Computed values

Formula, Space group, Method, Average volume per atom [Å^3/atom]
hexagonal GaIn₂, "P-62m, no. 189", LDA, 22